Computed values

crystal; system; theory; remark; result
Ru(0001), with a quarter layer of O in hcp hollows (2×2); "HfCl4 adsorbed on a full inhibitor layer of aniline (bound by aniline → C6H6N* + ½ H2; 4.0 per nm²), less one molecule per cell,, 1.76 nm² cell"; transition-state theory on optB88-vdW//r²SCAN+rVV10; "not checked against measurements; with estimated vibrations"; "Arrhenius desorption activation energy of the intact molecule at 250 °C 1.98 eV; log10 of the molecular desorption rate constant in s⁻¹ at 150 °C -6.4; log10 of the molecular desorption rate constant in s⁻¹ at 250 °C -1.9; log10 of the molecular desorption rate constant in s⁻¹ at 350 °C 1.2"
amorphous SiO2 surface bearing 4.1 OH groups per nm²; "tricarbonyl(trimethylenemethane)ruthenium adsorbed on a full inhibitor layer of (dimethylamino)dimethyl(3,3,3-trifluoropropyl)silane (bound by SiMe2(C2H4CF3)(NMe2) + H* → SiC5H10F3* + C2H7N; 2.1 per nm²), less one molecule per cell,, 1.45 nm² cell"; r²SCAN+rVV10; "one patch of a glass that a learned potential made; the slab has a lower form"; "d(O_ads–Si_surf), shortest 3.20 Å; vertical distance of the precursor's Ru above the undisturbed layer's highest heavy atom -2.0 Å; net molecular charge in the adsorbed state (Bader partitioning) 0.00 e"
aminated monoclinic HfO2(001) with 3.8 × 10¹⁴ cm⁻² bridging NH2 and 3.8 × 10¹⁴ cm⁻² bridging OH; "MoO2Cl2 adsorbed on a full inhibitor layer of aniline (bound by aniline + NH2* → C6H6N* + NH3; 3.8 per nm²), less one molecule per cell,, 1.06 nm² cell"; HSE06-D3(BJ)//r²SCAN+rVV10; "not checked against measurements; the slab has a lower form"; E_ads of the molecule (negative = bound) -1.66 eV
wurtzite CoO(0001) with 5.7 bridging OH per nm² (a model of cobalt's native oxide); "reaction Ru(EtCp)2 → C14H17Ru* + H* (by C-H scission, and then H2O leaves to the gas; Ru(EtCp)2 = bis(ethylcyclopentadienyl)ruthenium) at a full inhibitor layer of 3-hexyne (bound by hexyne + H* → C6H11*; 2.8 per nm²), less one molecule per cell,, 1.40 nm² cell, gas at 10 Pa"; transition-state theory on HSE06-D3(BJ)//r²SCAN+rVV10; "not checked against measurements; with estimated vibrations"; "log10 of the net turnover frequency in s⁻¹ at 150 °C, neglecting competing reactions -11.7; log10 of the net turnover frequency in s⁻¹ at 250 °C, neglecting competing reactions -8.9; log10 of the net turnover frequency in s⁻¹ at 350 °C, neglecting competing reactions -7.1"
TiN(100) (clean surface); "reaction [C4H4N]* + Mo(CO)6 → [C4H4N]Mo(CO)5* + CO at a full inhibitor layer of pyrrole (bound by pyrrole → C4H4N* + ½ H2; 3.9 per nm²), less one molecule per cell,, 1.78 nm² cell, gas at 10 Pa"; transition-state theory on optB88-vdW//r²SCAN+rVV10; "not checked against measurements; from a constrained structure, not a true saddle; with estimated vibrations"; log10 of the net turnover frequency in s⁻¹ at 150 °C, neglecting competing reactions -8.1
Cu (111), bare; "reaction [C4H9S]* + Ru(EtCp)(dmpd) → dmpd* + [C4H9S]Ru(EtCp) (Ru(EtCp)(dmpd) = (2,4-dimethylpentadienyl)(ethylcyclopentadienyl)ruthenium) at a full inhibitor layer of butanethiol (bound by BuSH → C4H9S* + ½ H2; 6.1 per nm²), less one molecule per cell,, 1.48 nm² cell"; r²SCAN+rVV10; "not checked against measurements; an inhibitor lifts off the surface, over an unknown barrier; from a constrained structure, not a true saddle; its electronic state is in doubt"; "saddle-point energy relative to the isolated reactants 4.51 eV; activation barrier relative to the adsorbed state 5.14 eV"
Pt (111), bare; "tricarbonyl(trimethylenemethane)ruthenium adsorbed on a full inhibitor layer of butylphosphonic acid (bound by BuPO3H2 → PC4H10O3* + ½ H2; 4.8 per nm²), less one molecule per cell,, 1.67 nm² cell"; transition-state theory on r²SCAN+rVV10; "not checked against measurements; the reference layer relaxed to a lower form; with estimated vibrations"; "Arrhenius desorption activation energy of the intact molecule at 250 °C 0.65 eV; log10 of the prefactor of molecular desorption in s⁻¹ at 250 °C 17.6; log10 of the molecular desorption rate constant in s⁻¹ at 150 °C 9.7; log10 of the molecular desorption rate constant in s⁻¹ at 250 °C 11.3; log10 of the molecular desorption rate constant in s⁻¹ at 350 °C 12.3"
clean β-Mo2N-type tetragonal W2N(001); inhibitor layer of (dimethylamino)trimethylsilane (bound by SiMe3(NMe2) → SiC5H14N* + ½ H2), 1.46 nm² cell; RPBE//r²SCAN+rVV10; "r2SCAN+rVV10 missed its lab check on layers' densities and losses; its electronic state is in doubt; the slab has a lower form"; mean reaction energy of the molecules added between 0 and 0.7 per nm² 0.21 eV
a-TiO2/O-Mo(PhEt)(PhEt·H)* with 4.1 OH nm⁻², formed via O-H* + Mo(PhEt)2 → O-Mo(PhEt)(PhEt·H)*; reaction Mo(PhEt)(PhEt·H)* + H2 → Mo(PhEt·H)(H2)* + PhEt (with the co-reactant's H-H bond parted), 1.46 nm² cell, gas at 10 Pa; transition-state theory on r²SCAN+rVV10; "not checked against measurements; a higher saddle may lie on the way; a lower path may exist; an unconfirmed saddle; from a constrained structure, not a true saddle; its electronic state is in doubt; one patch of a glass that a learned potential made; the precursor's own reaction is doubtful"; "log10 of the net turnover frequency in s⁻¹ at 150 °C, neglecting competing reactions -9.9; log10 of the net turnover frequency in s⁻¹ at 250 °C, neglecting competing reactions -7.2; log10 of the net turnover frequency in s⁻¹ at 350 °C, neglecting competing reactions -5.4; log10 of the net turnover frequency in s⁻¹ at 450 °C, neglecting competing reactions -4.1"
bare Ir(111); "reaction HfCl4 → HfCl3* + Cl* at a full inhibitor layer of aniline (bound by aniline → aniline*; 1.3 per nm²), less one molecule per cell,, 1.59 nm² cell, gas at 10 Pa"; transition-state theory on rev-vdW-DF2//r²SCAN+rVV10; "not checked against measurements; the product can fall back, so it assumes a further step that takes 1 s; with estimated vibrations"; "log10 of the net turnover frequency in s⁻¹ at 150 °C, neglecting competing reactions -3.1; log10 of the net turnover frequency in s⁻¹ at 250 °C, neglecting competing reactions -2.4; log10 of the net turnover frequency in s⁻¹ at 350 °C, neglecting competing reactions -1.9"
W (110), bare; "reaction C6H6N* + NH3 → aniline + NH2* at a full inhibitor layer of aniline (bound by aniline → C6H6N* + ½ H2; 2.7 per nm²), 1.48 nm² cell, gas at 10 Pa"; transition-state theory on r²SCAN+rVV10; "this method missed its lab check on layers' densities and losses; includes a rearrangement of the surface"; "activation energy for reaction out of the adsorbed state from the Arrhenius equation at 250 °C 0.62 eV; log10 A (s⁻¹), reaction from the adsorbed state, 250 °C 12.6; common logarithm of the forward reaction rate coefficient (per second, from the adsorbed state) at 250 °C 6.6"
amorphous Si3N4 with 4.3 NH2 and 4.3 NH per nm², carrying the product of N-H* + Ru(dmpd)2 → N-Ru(dmpd)* + Hdmpd; reaction Ru(dmpd)* + H2 → RuH* + Hdmpd, 1.16 nm² cell; r²SCAN+rVV10; "not checked against measurements; a spin crossing wasn't calculated; its edge-sharing tetrahedra may be unusually reactive; one patch of a glass that a learned potential made; the precursor's own reaction is doubtful; the saddle covers only part of the step; the slab has a lower form"; "activation barrier relative to the adsorbed state 0.65 eV; saddle-point energy relative to the isolated reactants 0.47 eV"